Calculated properties

PBE0-D3(BJ) gives the gas-phase reaction [AlMe2(SH)]2 → 2 AlMe2(SH) (remark: not checked against measurements) a ΔH_298K of dissociation of 166.7 kJ mol⁻¹ and a reaction entropy at 298 K and 1 bar of 212 J/(mol K).

PBE0-D3(BJ) predicts that the gas-phase reaction [Sc(OH)3]2 → 2 Sc(OH)3 (remark: not checked against measurements) has a ΔH_298K of dissociation of 259.2 kJ mol⁻¹ and a reaction entropy at 298 K and 1 bar of 176 J/(mol K).